Computed values

According to HSE06, F-43m GaSb(100) on F-43m AlSb(100), fit 2 has a valence-band edge of GaSb above that of AlSb of 0.47 eV. In the lab, the interface of GaSb with AlSb shows a valence band offset of 0.4 eV (in size).
At the HSE06 + SOC level, the In0.75Al0.25As/GaAs0.6875Sb0.3125 heterojunction on InP(001) shows a conduction-band edge of GaAs0.6875Sb0.3125 above that of In0.75Al0.25As of 0.138 eV, a valence-band edge of In0.75Al0.25As above that of GaAs0.6875Sb0.3125 of -0.388 eV, a computed band gap E_g of In0.75Al0.25As of 0.878 eV and a computed band gap E_g of GaAs0.6875Sb0.3125 of 0.628 eV.